DFT results

gallium scandium aluminum nitride (Ga₃ScAl₂N₆) (space group #157) / PET-MAD-S 1.6 (machine-learned potential) / formation energy: -1.2 eV/atom
Mo₂W₂SeTe₇ (space group #156), under biaxial strain of +2% in the (0001) plane / rev-vdW-DF2 / (0001) out-of-plane strain: -0.974 %
PbSnSi₂Ge₄ (space group #82), under biaxial strain of -1% in the (001) plane / LDA / E_strained − E_unstrained: 1.841 meV atom⁻¹ / average in-plane stress (tensile positive): -1.254 GPa
InNa3Se2 (space group Pmmm) / r2SCAN / cell length a: 4.130 angstrom / c: 8.430 angstrom / maximum first-shell bond length around selenium: 3.003 angstrom
Sn₂GeSe₃ (space group #164), under biaxial strain of -2.25% in the (0001) plane / MACE-MPA-0 (machine-learned potential) / cell volume per atom: 25 Å^3/atom
CrSBr, sheet, +2.4% uniaxial strain in its plane, at right angles to a shortest lattice vector, other dimensions held / PBE+U / total magnetic moment per atom: 1.0 μ_B/atom
WMo2 (space group P-3m1), +1.2% uniaxial strain along [0001] / PBEsol / average strain perpendicular to the loading direction: -0.401 %
tungsten molybdenum rhenium sulfide (W₂MoReS₈) (space group #187), pressurized to 1 GPa / r2SCAN+D3(BJ) / N(E) within ~0.4 eV of EF: 0.281 states/eV per atom